Computed values

[HISS] Nb3Mo2Ru intermetallic (space group Cmmm), (0 1 0) surface plane, 6.7 Å thick film (remark: doubtful: it includes the strain energy of another functional's geometry): surface energy = 3.14 J/m²